crystal; space group; theory; remark; mixing energy relative to CsNa₂F₃ and CsLi₂F₃ in the Immm structure [meV/atom]
Cs₂F₆Li₃Na; No. 5; HSE; doubtful: it includes the strain energy of another functional's geometry; 2.518